Simulation summary

formula	space group	case	method	result
hexagonal WC	-	+3% biaxial strain in the (11-20) plane	r2SCAN	lowest q = 0 optical phonon frequency ν_opt (minus sign if imaginary) 475.3 cm^-1
orthorhombic Y₂InSbO₇	Ama2, no. 40	-	HLE17	average electron effective mass 0.47 m_e